DFT results

Task: estimate the DFT (r2SCAN) result for the (100) surface plane of triclinic Cs₄TlZr₇Ti₄Nb₇O₄₂ (P1).
Answer: E_surf 0.26 J m⁻²

Task: estimate the hybrid DFT (HSE06) result for SiSe (P63mc).
Answer: heat of formation 0.05 eV atom⁻¹

Task: estimate the DFT (PBEsol) result for tetragonal Na₂TlW₂Mo₂O₁₂ (P4₂/nnm).
Answer: B0 205 GPa

Q: What does r²SCAN+U give for triclinic Li₆Mg₃CrSi₂O₁₂ (P1)?
A: The crystal density is 2.74 g cm⁻³ and the decomposition energy ΔEd (compound minus competing phases) is 27 meV/atom.

Task: estimate the r²SCAN+rVV10 result for Mg2CdTe3 (Imm2).
Answer: cell volume per atom 33.8 Å³ per atom

Q: What does DFT (r2SCAN) give for tetragonal HgBe₄I₁₀ (I-4)?
A: The crystal density is 3.25 g cm⁻³, the decomposition energy ΔEd (compound minus competing phases) is 11 meV/atom and the cohesive energy Ec is 2.48 eV atom⁻¹.

Task: estimate the DFT (r2SCAN) result for monoclinic Os₈Al₄Ge₃Si₆ (Cc).
Answer: calculated direct gap Eg^dir 0.78 eV

Q: What does r²SCAN+rVV10 give for the (10-13) surface plane of trigonal disilicon tritelluride (P-31m)?
A: The E_vac − EF is 4.52 eV.

Q: What does DFT (r2SCAN) give for tetragonal Cs₂PbGe (I4₁cd)?
A: The net magnetic moment μ is 0.00 μB/atom.

Q: What does Boltzmann equation in r²SCAN give for monoclinic PbMgSi₂O₆ (C2/c) (temperature: 300)?
A: The lattice thermal conductivity (κxx + κyy + κzz)/3 at 300 K in r2SCAN is 4.54 W m-1 K-1, the lattice thermal conductivity along the least conductive direction at 300 K (BTE, r2SCAN) is 3.48 W m-1 K-1, the max/min LTC anisotropy at 300 K (DFT-r2SCAN + BTE) is 1.68, the average phonon linewidth-to-frequency ratio at 300 K from the Boltzmann transport equation with r2SCAN is 1.70 % and the Wigner coherence term as a fraction of the total lattice thermal conductivity at 300 K (r2SCAN, Boltzmann transport) is 10.00 %.

Q: What does DFT (r2SCAN) give for tetragonal CuSi₂BAs₄ (I-4)?
A: The heat of formation is -0.04 eV atom⁻¹.

Task: estimate the derived from AMSET without the carriers' screening of phonons (r²SCAN's bands fitted to HSE06's, with spin-orbit coupling), and from the phonons' Boltzmann equation (r²SCAN) result for orthorhombic HgAsP (Pna2₁) (temperature: 300).
Answer: ZT_max (p-type, T = 600 K, κph scaled from 300 K) 1.65